Al2Pt (space group Fm-3m), niobium substitutional on aluminum (NbAl), rich limits from the elemental reference phases or the onset of spontaneous vacancy formation, neglecting secondary compound phases by RPBE on r2SCAN geometries (remark: not checked against measurements) → solution energy of Nb under Pt-rich conditions, relative to bulk Nb 0.08 eV, solution energy of Nb under Al-rich conditions, relative to bulk Nb 1.40 eV